Relaxed structures from a DFT study of the etch step (*Ge)GeF3 + HCl(g) → *GeH + GeClF3(g) (HCl breaking the last Ge-Ge back bond; once the site has reacted with 2 HF) on Ge(111), with one H on each top Ge atom

They can include metastable forms, forms that only their symmetry keeps from distorting, and reference structures, such as a clean host or a free molecule. Many lattices were held, and may come from another functional. Learned potentials proposed many of the starting structures, and made any amorphous part.

A slab (1 Cl, 3 F, 54 Ge and 20 H atoms), relaxed in r2SCAN+rVV10 with the first 27 atoms held:
78
Lattice="11.9997 0 0 -5.9999 10.3921 0 0 0 27.5" pbc="T T F"
H 0 0 6
H 4 0 6
H 8 0 6
H -2 3.464 6
H 2 3.464 6
H 6 3.464 6
H -4 6.928 6
H 0 6.928 6
H 4 6.928 6
Ge 0 0 7.541
Ge 4 0 7.541
Ge 8 0 7.541
Ge -2 3.464 7.541
Ge 2 3.464 7.541
Ge 6 3.464 7.541
Ge -4 6.928 7.541
Ge 0 6.928 7.541
Ge 4 6.928 7.541
Ge 0 2.309 8.358
Ge 4 2.309 8.358
Ge 8 2.309 8.358
Ge -2 5.773 8.358
Ge 2 5.773 8.358
Ge 6 5.773 8.358
Ge -4 9.237 8.358
Ge 0 9.237 8.358
Ge 4 9.237 8.358
Ge 0.006 2.319 10.797
Ge 4.001 2.26 10.758
Ge 8.02 2.315 10.789
Ge 6.002 5.749 10.805
Ge -1.984 5.779 10.794
Ge 2.013 5.774 10.792
Ge -4.033 9.214 10.839
Ge -0.004 9.249 10.776
Ge 3.99 9.25 10.817
Ge 4.005 4.551 11.532
Ge 2 1.15 11.61
Ge 6.021 1.166 11.587
Ge 10.016 1.167 11.639
Ge 0.018 4.629 11.621
Ge 8.024 4.622 11.611
Ge -1.99 8.091 11.609
Ge 1.983 8.096 11.597
Ge 5.937 8.038 11.717
Ge 4.073 4.555 13.935
Ge 2.089 1.24 14.045
Ge 6.049 1.226 14.013
Ge 8.067 4.645 14.048
Ge -1.892 8.143 14.043
Ge 1.938 8.228 14.026
Ge 10.049 1.186 14.085
Ge 0.056 4.659 14.066
H 4.153 6.069 14.159
Ge 6.219 8.188 14.215
H 3.265 7.562 14.458
Ge 4.078 0.064 14.833
Ge 2.076 3.543 14.847
Ge 6.059 3.509 14.825
Ge 0.107 0.145 14.897
Ge 8.01 0.102 14.864
Ge -1.936 3.498 14.861
Ge -3.804 6.93 14.88
Ge 0.064 6.962 14.869
Ge 4.791 7.537 16.15
H 4.116 0.082 16.374
H 7.908 0.123 16.399
H 0.12 0.189 16.439
H -1.954 3.504 16.409
H 2.123 3.526 16.389
H 6.004 3.497 16.369
H -3.728 6.864 16.416
H 0.046 6.987 16.413
F 3.787 6.184 16.59
F 3.845 8.871 16.755
F 5.942 7.404 17.486
H -4.773 8.5 18.07
Cl -3.776 9.292 18.311

A slab (1 Cl, 3 F, 54 Ge and 20 H atoms), relaxed in r2SCAN+rVV10 with the first 27 atoms held:
78
Lattice="11.9997 0 0 -5.9999 10.3921 0 0 0 27.5" pbc="T T F"
H 0 0 6
H 4 0 6
H 8 0 6
H -2 3.464 6
H 2 3.464 6
H 6 3.464 6
H -4 6.928 6
H 0 6.928 6
H 4 6.928 6
Ge 0 0 7.541
Ge 4 0 7.541
Ge 8 0 7.541
Ge -2 3.464 7.541
Ge 2 3.464 7.541
Ge 6 3.464 7.541
Ge -4 6.928 7.541
Ge 0 6.928 7.541
Ge 4 6.928 7.541
Ge 0 2.309 8.358
Ge 4 2.309 8.358
Ge 8 2.309 8.358
Ge -2 5.773 8.358
Ge 2 5.773 8.358
Ge 6 5.773 8.358
Ge -4 9.237 8.358
Ge 0 9.237 8.358
Ge 4 9.237 8.358
Ge 0.013 2.319 10.795
Ge 4.023 2.292 10.777
Ge 8.014 2.311 10.793
Ge -1.983 5.771 10.794
Ge 2.012 5.778 10.792
Ge 6.011 5.761 10.807
Ge -4.02 9.229 10.83
Ge 3.975 9.248 10.805
Ge -0.014 9.253 10.769
Ge 2.019 1.165 11.608
Ge 6.025 1.152 11.618
Ge 10.019 1.165 11.616
Ge 0.022 4.625 11.624
Ge 4.014 4.592 11.584
Ge 8.023 4.618 11.619
Ge -1.994 8.083 11.6
Ge 1.961 8.096 11.58
Ge 5.944 8.059 11.682
Ge 2.122 1.255 14.045
Ge 4.123 4.522 14.005
Ge -1.914 8.102 14.036
Ge 1.971 8.117 13.996
Ge 6.095 1.118 14.058
Ge 10.052 1.167 14.054
Ge 0.058 4.643 14.07
Ge 8.06 4.605 14.061
Ge 6.307 8.277 14.144
H 3.223 7.318 14.33
H 4.257 5.985 14.439
Ge 4.069 0.014 14.85
Ge 6.093 3.403 14.848
Ge 0.123 0.182 14.875
Ge -1.932 3.471 14.858
Ge 2.089 3.542 14.863
Ge -3.845 6.897 14.878
Ge 0.051 6.947 14.862
Ge 2.086 10.366 14.859
F 5.031 7.744 15.445
H 4.058 0.005 16.396
H 0.102 0.16 16.415
H 6.064 3.404 16.395
H -1.948 3.463 16.406
H 2.109 3.503 16.409
H -3.836 6.93 16.421
H 0.019 6.984 16.403
H 2.07 10.347 16.403
F 2.899 6.912 16.906
Ge 4.629 6.671 17.215
F 4.851 8.247 18.063
H 6.457 8.807 18.305
Cl -4.283 9.141 18.396

A slab (1 Cl, 3 F, 54 Ge and 20 H atoms), relaxed in r2SCAN+rVV10 with the first 27 atoms held:
78
Lattice="11.9997 0 0 -5.9999 10.3921 0 0 0 27.5" pbc="T T F"
H 0 0 6
H 4 0 6
H 8 0 6
H -2 3.464 6
H 2 3.464 6
H 6 3.464 6
H -4 6.928 6
H 0 6.928 6
H 4 6.928 6
Ge 0 0 7.541
Ge 4 0 7.541
Ge 8 0 7.541
Ge -2 3.464 7.541
Ge 2 3.464 7.541
Ge 6 3.464 7.541
Ge -4 6.928 7.541
Ge 0 6.928 7.541
Ge 4 6.928 7.541
Ge 0 2.309 8.358
Ge 4 2.309 8.358
Ge 8 2.309 8.358
Ge -2 5.773 8.358
Ge 2 5.773 8.358
Ge 6 5.773 8.358
Ge -4 9.237 8.358
Ge 0 9.237 8.358
Ge 4 9.237 8.358
Ge 0.012 2.319 10.795
Ge 4.018 2.29 10.775
Ge 8.01 2.314 10.793
Ge -1.992 5.768 10.798
Ge 2.018 5.763 10.795
Ge 6.002 5.757 10.809
Ge -4.035 9.228 10.827
Ge -0.022 9.243 10.769
Ge 3.971 9.244 10.803
Ge 6.022 1.144 11.603
Ge 2.017 1.165 11.605
Ge 10.015 1.163 11.61
Ge 0.016 4.625 11.626
Ge 4.017 4.578 11.606
Ge 8.013 4.618 11.633
Ge -2.011 8.082 11.596
Ge 1.958 8.085 11.568
Ge 5.935 8.056 11.687
Ge 6.092 1.112 14.038
Ge 10.05 1.166 14.049
Ge 2.131 1.303 14.037
Ge 4.147 4.553 14.033
Ge -1.991 8.1 14.03
Ge 1.929 8.097 13.981
Ge 0.048 4.646 14.072
Ge 8.036 4.588 14.081
Ge 6.263 8.291 14.158
H 4.353 6.02 14.411
H 3.127 7.237 14.36
Ge 4.059 0.018 14.821
Ge -0.014 6.958 14.837
Ge 2.081 10.35 14.835
Ge 0.144 0.212 14.854
Ge 6.082 3.378 14.876
Ge -1.94 3.469 14.855
Ge 2.099 3.592 14.875
Ge -3.91 6.883 14.898
F 4.901 7.907 15.432
H 4.062 0.016 16.371
H 0.11 0.185 16.399
H 6.072 3.306 16.414
H -1.948 3.446 16.404
H 2.086 3.506 16.416
H -3.826 6.912 16.437
H -0.018 6.994 16.384
H 2.06 10.332 16.383
F 3.107 6.299 16.773
F 5.693 5.816 16.904
Ge 4.573 7.13 17.367
H -3.061 8.528 18.225
Cl -4.13 9.19 18.465

A slab (1 Cl, 3 F, 54 Ge and 20 H atoms), relaxed in r2SCAN+rVV10 with the first 27 atoms held:
78
Lattice="11.9997 0 0 -5.9999 10.3921 0 0 0 27.5" pbc="T T F"
H 0 0 6
H 4 0 6
H 8 0 6
H -2 3.464 6
H 2 3.464 6
H 6 3.464 6
H -4 6.928 6
H 0 6.928 6
H 4 6.928 6
Ge 0 0 7.541
Ge 4 0 7.541
Ge 8 0 7.541
Ge -2 3.464 7.541
Ge 2 3.464 7.541
Ge 6 3.464 7.541
Ge -4 6.928 7.541
Ge 0 6.928 7.541
Ge 4 6.928 7.541
Ge 0 2.309 8.358
Ge 4 2.309 8.358
Ge 8 2.309 8.358
Ge -2 5.773 8.358
Ge 2 5.773 8.358
Ge 6 5.773 8.358
Ge -4 9.237 8.358
Ge 0 9.237 8.358
Ge 4 9.237 8.358
Ge 0.003 2.341 10.802
Ge 4.005 2.307 10.784
Ge 8.002 2.31 10.795
Ge 6.004 5.739 10.797
Ge -1.971 5.758 10.802
Ge 2.002 5.77 10.811
Ge -3.985 9.246 10.787
Ge 0.005 9.241 10.784
Ge 3.975 9.258 10.797
Ge 1.994 1.156 11.593
Ge 6 1.153 11.612
Ge 10.012 1.172 11.623
Ge 4 4.602 11.633
Ge 8.02 4.62 11.625
Ge -2 8.076 11.591
Ge 1.991 8.085 11.628
Ge 5.971 8.066 11.584
Ge 0.019 4.629 11.712
Ge 2.032 1.195 14.013
Ge -1.937 8.084 14.013
Ge 6.259 8.23 13.981
Ge 5.997 1.153 14.05
Ge 9.98 1.202 14.065
Ge 4.05 4.546 14.065
Ge 8.028 4.571 14.066
Ge 1.98 8.164 14.062
Ge 0.052 4.63 14.195
H 4.183 6.016 14.516
H 3.317 7.546 14.521
Ge -2.015 10.381 14.82
Ge 7.989 0.044 14.858
Ge -0.009 0.072 14.862
Ge 6.028 3.432 14.865
Ge -1.965 3.484 14.923
Ge -3.938 6.883 14.852
Ge 0.052 6.952 14.927
Ge 2.052 3.476 14.955
H 0.072 0.025 16.404
H 7.985 0.048 16.403
H 6.042 3.416 16.409
F 2.236 5.906 16.381
H -3.937 6.977 16.394
H -0.116 7.183 16.438
H -2.022 10.372 16.368
H 2.168 3.225 16.459
H 9.927 3.416 16.455
F 0.107 4.608 17.196
Cl 4.753 7.301 17.186
H 5.756 7.872 17.743
Ge 1.424 5.57 18.056
F 2.467 4.134 18.351

A slab (1 Cl, 3 F, 54 Ge and 20 H atoms), relaxed in r2SCAN+rVV10 with the first 27 atoms held:
78
Lattice="11.9997 0 0 -5.9999 10.3921 0 0 0 27.5" pbc="T T F"
H 0 0 6
H 4 0 6
H 8 0 6
H -2 3.464 6
H 2 3.464 6
H 6 3.464 6
H -4 6.928 6
H 0 6.928 6
H 4 6.928 6
Ge 0 0 7.541
Ge 4 0 7.541
Ge 8 0 7.541
Ge -2 3.464 7.541
Ge 2 3.464 7.541
Ge 6 3.464 7.541
Ge -4 6.928 7.541
Ge 0 6.928 7.541
Ge 4 6.928 7.541
Ge 0 2.309 8.358
Ge 4 2.309 8.358
Ge 8 2.309 8.358
Ge -2 5.773 8.358
Ge 2 5.773 8.358
Ge 6 5.773 8.358
Ge -4 9.237 8.358
Ge 0 9.237 8.358
Ge 4 9.237 8.358
Ge 0.01 2.319 10.794
Ge 4.02 2.289 10.775
Ge 8.012 2.313 10.793
Ge -1.993 5.767 10.798
Ge 2.019 5.761 10.796
Ge 6.002 5.756 10.809
Ge -4.037 9.227 10.827
Ge -0.021 9.237 10.769
Ge 3.973 9.243 10.804
Ge 6.024 1.139 11.597
Ge 2.016 1.165 11.6
Ge 10.016 1.162 11.612
Ge 0.016 4.625 11.626
Ge 4.02 4.575 11.607
Ge 8.013 4.617 11.636
Ge -2.014 8.08 11.6
Ge 1.96 8.083 11.57
Ge 5.936 8.055 11.692
Ge 6.1 1.109 14.031
Ge 2.125 1.313 14.031
Ge 4.152 4.553 14.035
Ge -1.999 8.089 14.035
Ge 1.93 8.091 13.982
Ge 10.052 1.166 14.052
Ge 8.038 4.589 14.084
Ge 0.045 4.65 14.073
Ge 6.262 8.288 14.165
H 4.373 6.017 14.411
H 3.125 7.228 14.365
Ge 4.057 0.019 14.795
Ge -0.015 6.959 14.845
Ge 2.086 10.344 14.835
Ge 0.145 0.211 14.857
Ge 6.085 3.371 14.874
Ge -1.939 3.469 14.858
Ge 2.098 3.601 14.876
Ge -3.916 6.879 14.916
F 4.899 7.912 15.436
H 4.067 0.028 16.356
H 0.121 0.186 16.403
H 6.079 3.288 16.411
H -1.948 3.451 16.407
H 2.084 3.506 16.417
H -0.016 6.987 16.39
H 2.059 10.333 16.382
H -3.819 6.919 16.451
F 3.127 6.281 16.782
F 5.714 5.799 16.887
Ge 4.596 7.104 17.379
H -3.175 9.669 17.583
Cl -3.997 9.202 18.456

A slab (1 Cl, 3 F, 54 Ge and 20 H atoms), relaxed in r2SCAN+rVV10 with the first 27 atoms held:
78
Lattice="11.9997 0 0 -5.9999 10.3921 0 0 0 27.5" pbc="T T F"
H 0 0 6
H 4 0 6
H 8 0 6
H -2 3.464 6
H 2 3.464 6
H 6 3.464 6
H -4 6.928 6
H 0 6.928 6
H 4 6.928 6
Ge 0 0 7.541
Ge 4 0 7.541
Ge 8 0 7.541
Ge -2 3.464 7.541
Ge 2 3.464 7.541
Ge 6 3.464 7.541
Ge -4 6.928 7.541
Ge 0 6.928 7.541
Ge 4 6.928 7.541
Ge 0 2.309 8.358
Ge 4 2.309 8.358
Ge 8 2.309 8.358
Ge -2 5.773 8.358
Ge 2 5.773 8.358
Ge 6 5.773 8.358
Ge -4 9.237 8.358
Ge 0 9.237 8.358
Ge 4 9.237 8.358
Ge -0.001 2.313 10.797
Ge 4.004 2.313 10.793
Ge 8.002 2.305 10.794
Ge -1.993 5.767 10.794
Ge 2.004 5.768 10.804
Ge 6.004 5.772 10.801
Ge -3.998 9.239 10.784
Ge 0.006 9.234 10.787
Ge 4.001 9.238 10.8
Ge 6.003 1.148 11.608
Ge 2.002 1.155 11.601
Ge 10.004 1.153 11.619
Ge 0.006 4.617 11.633
Ge 4.007 4.617 11.633
Ge 8.007 4.615 11.61
Ge -1.999 8.082 11.59
Ge 2.003 8.079 11.618
Ge 6.009 8.086 11.605
Ge 6.013 1.136 14.049
Ge 2.01 1.159 14.04
Ge -2.004 8.083 14.023
Ge 6.113 8.148 14.034
Ge 10.004 1.151 14.064
Ge 4.019 4.485 14.074
Ge 0.006 4.621 14.081
Ge 8.007 4.612 14.051
Ge 1.898 8.127 14.054
H 3.119 7.399 14.631
H 4.874 7.457 14.595
H 4.045 5.898 14.677
Ge 0.03 0.028 14.842
Ge -3.965 6.924 14.831
Ge -0.047 6.937 14.847
Ge -1.997 10.385 14.832
Ge 7.998 0.009 14.855
Ge 1.991 3.434 14.861
Ge 6.041 3.414 14.851
Ge -1.995 3.46 14.853
H 0.053 0.022 16.393
H 7.988 0.002 16.405
H 1.99 3.381 16.408
H 6.064 3.402 16.398
H 9.99 3.455 16.403
H -3.935 6.947 16.381
H -0.103 6.977 16.392
H -2.006 10.372 16.383
F 2.345 6.146 17.02
Cl 5.139 7.379 17.711
F 4.178 4.418 18.113
Ge 3.62 6.025 18.144
F 2.95 6.302 19.682

A slab (1 Cl, 3 F, 54 Ge and 20 H atoms), relaxed in r2SCAN+rVV10 with the first 27 atoms held:
78
Lattice="11.9997 0 0 -5.9999 10.3921 0 0 0 27.5" pbc="T T F"
H 0 0 6
H 4 0 6
H 8 0 6
H -2 3.464 6
H 2 3.464 6
H 6 3.464 6
H -4 6.928 6
H 0 6.928 6
H 4 6.928 6
Ge 0 0 7.541
Ge 4 0 7.541
Ge 8 0 7.541
Ge -2 3.464 7.541
Ge 2 3.464 7.541
Ge 6 3.464 7.541
Ge -4 6.928 7.541
Ge 0 6.928 7.541
Ge 4 6.928 7.541
Ge 0 2.309 8.358
Ge 4 2.309 8.358
Ge 8 2.309 8.358
Ge -2 5.773 8.358
Ge 2 5.773 8.358
Ge 6 5.773 8.358
Ge -4 9.237 8.358
Ge 0 9.237 8.358
Ge 4 9.237 8.358
Ge 0.009 2.315 10.793
Ge 4.005 2.288 10.775
Ge 8.011 2.317 10.798
Ge 6.003 5.747 10.816
Ge -1.994 5.767 10.799
Ge 2.005 5.777 10.791
Ge -4.044 9.21 10.832
Ge 3.978 9.245 10.804
Ge -0.039 9.257 10.758
Ge 1.947 8.11 11.537
Ge 2.007 1.148 11.596
Ge 6.016 1.155 11.599
Ge 10.015 1.163 11.619
Ge 0.016 4.622 11.62
Ge 4.001 4.585 11.592
Ge -2.004 8.08 11.599
Ge 8.016 4.618 11.656
Ge 5.925 8.039 11.708
Ge 1.972 8.165 13.943
Ge 6.074 1.141 14.032
Ge 2.094 1.205 14.024
Ge 4.092 4.48 14.017
Ge -1.889 8.096 14.028
Ge 10.056 1.183 14.059
Ge 0.06 4.632 14.063
Ge 8.052 4.625 14.113
H 3.318 7.47 14.181
Ge 6.182 8.193 14.207
H 4.174 5.963 14.435
Ge 4.069 0.008 14.825
Ge 8.066 0.013 14.836
Ge 0.095 6.938 14.844
Ge 0.105 0.14 14.88
Ge 6.081 3.405 14.871
Ge -1.929 3.481 14.873
Ge 2.059 3.487 14.862
Ge -3.832 6.941 14.889
Ge 4.901 7.329 16.163
H 4.046 0 16.373
H 0.126 0.219 16.418
H 6.021 3.296 16.404
H -1.902 3.448 16.415
H 2.066 3.448 16.406
H -3.779 6.982 16.432
H 0.09 6.982 16.386
H 2.035 10.355 16.379
F 3.233 7.056 16.587
F 5.597 5.826 16.777
F 5.348 8.392 17.464
H 6.957 5.209 17.88
Cl 7.998 4.646 18.396

A slab (1 Cl, 3 F, 54 Ge and 20 H atoms), relaxed in r2SCAN+rVV10 with the first 27 atoms held:
78
Lattice="11.9997 0 0 -5.9999 10.3921 0 0 0 27.5" pbc="T T F"
H 0 0 6
H 4 0 6
H 8 0 6
H -2 3.464 6
H 2 3.464 6
H 6 3.464 6
H -4 6.928 6
H 0 6.928 6
H 4 6.928 6
Ge 0 0 7.541
Ge 4 0 7.541
Ge 8 0 7.541
Ge -2 3.464 7.541
Ge 2 3.464 7.541
Ge 6 3.464 7.541
Ge -4 6.928 7.541
Ge 0 6.928 7.541
Ge 4 6.928 7.541
Ge 0 2.309 8.358
Ge 4 2.309 8.358
Ge 8 2.309 8.358
Ge -2 5.773 8.358
Ge 2 5.773 8.358
Ge 6 5.773 8.358
Ge -4 9.237 8.358
Ge 0 9.237 8.358
Ge 4 9.237 8.358
Ge -0.002 2.315 10.799
Ge 3.996 2.258 10.758
Ge 8.016 2.311 10.797
Ge 5.995 5.74 10.803
Ge -1.988 5.777 10.792
Ge 2.01 5.772 10.792
Ge -4.042 9.209 10.833
Ge -0.003 9.248 10.777
Ge 3.987 9.251 10.817
Ge 3.998 4.548 11.538
Ge 1.994 1.146 11.603
Ge 6.012 1.163 11.596
Ge 0.014 4.627 11.618
Ge 8.019 4.621 11.615
Ge -1.994 8.09 11.592
Ge 1.986 8.092 11.6
Ge 10.011 1.164 11.659
Ge 5.93 8.03 11.707
Ge 4.061 4.556 13.944
Ge 2.073 1.239 14.035
Ge 6.028 1.228 14.028
Ge -1.901 8.136 14.019
Ge 1.933 8.222 14.029
Ge 10.035 1.185 14.116
Ge 8.061 4.646 14.053
Ge 0.045 4.656 14.06
H 4.121 6.071 14.171
Ge 6.202 8.177 14.202
H 3.249 7.553 14.483
Ge 4.051 0.05 14.825
Ge 2.062 3.537 14.847
Ge 6.05 3.516 14.835
Ge 0.102 0.128 14.892
Ge 7.987 0.094 14.871
Ge -1.944 3.505 14.87
Ge -3.812 6.938 14.871
Ge 0.051 6.959 14.858
Ge 4.85 7.514 16.184
H 4.04 0.026 16.372
H 0.157 0.137 16.435
H 7.863 0.096 16.404
H -1.956 3.545 16.413
H 2.093 3.51 16.39
H 5.998 3.505 16.378
H -3.734 6.906 16.409
H 0.018 6.978 16.402
F 3.885 6.134 16.627
F 3.812 8.812 16.784
F 6.012 7.491 17.478
H 3.971 10.309 17.869
Cl 10.011 1.1 18.387

A slab (1 Cl, 3 F, 54 Ge and 20 H atoms), relaxed in r2SCAN+rVV10 with the first 27 atoms held:
78
Lattice="11.9997 0 0 -5.9999 10.3921 0 0 0 27.5" pbc="T T F"
H 0 0 6
H 4 0 6
H 8 0 6
H -2 3.464 6
H 2 3.464 6
H 6 3.464 6
H -4 6.928 6
H 0 6.928 6
H 4 6.928 6
Ge 0 0 7.541
Ge 4 0 7.541
Ge 8 0 7.541
Ge -2 3.464 7.541
Ge 2 3.464 7.541
Ge 6 3.464 7.541
Ge -4 6.928 7.541
Ge 0 6.928 7.541
Ge 4 6.928 7.541
Ge 0 2.309 8.358
Ge 4 2.309 8.358
Ge 8 2.309 8.358
Ge -2 5.773 8.358
Ge 2 5.773 8.358
Ge 6 5.773 8.358
Ge -4 9.237 8.358
Ge 0 9.237 8.358
Ge 4 9.237 8.358
Ge 0.012 2.313 10.795
Ge 4.003 2.287 10.776
Ge 8.012 2.315 10.789
Ge 5.998 5.748 10.814
Ge -1.989 5.773 10.798
Ge 2.008 5.775 10.793
Ge -4.039 9.211 10.837
Ge 3.978 9.242 10.804
Ge -0.04 9.254 10.76
Ge 1.946 8.108 11.539
Ge 2.009 1.146 11.611
Ge 6.017 1.156 11.587
Ge 10.014 1.162 11.61
Ge 0.017 4.62 11.622
Ge 4.001 4.581 11.601
Ge 8.018 4.619 11.629
Ge -2.004 8.08 11.618
Ge 5.929 8.039 11.711
Ge 1.974 8.165 13.945
Ge 2.096 1.197 14.045
Ge 6.075 1.152 14.011
Ge 10.048 1.183 14.048
Ge 4.086 4.477 14.031
Ge 0.062 4.632 14.067
Ge 8.047 4.63 14.072
Ge -1.887 8.1 14.055
H 3.323 7.479 14.189
Ge 6.19 8.196 14.214
H 4.155 5.961 14.455
Ge 4.088 0.019 14.835
Ge 8.058 0.018 14.824
Ge 0.089 0.143 14.881
Ge 6.091 3.412 14.862
Ge -1.943 3.487 14.851
Ge 2.054 3.48 14.873
Ge -3.83 6.927 14.892
Ge 0.101 6.937 14.852
Ge 4.927 7.295 16.163
H 4.126 0.048 16.376
H 0.074 0.236 16.419
H 6.078 3.304 16.397
H -1.954 3.466 16.398
H 2.059 3.452 16.418
H -3.794 6.897 16.434
H 0.11 6.971 16.395
H 2.026 10.37 16.368
F 3.251 7.182 16.621
F 5.544 5.776 16.755
F 5.455 8.326 17.499
H -4.962 8.889 18.084
Cl -3.781 9.363 18.329
